Computed values

InGaZnO₄ quenched into the amorphous state at 3 K ps⁻¹, Ga atom (bonded to 4 O at 1.80 to 1.88 Å), defect-free, quenched sample 2 by LAK on r2SCAN geometries (remark: such values missed their lab check; a learned potential made the glass) => C_Q (e²qQ/h) of ⁷¹Ga -14.4 MHz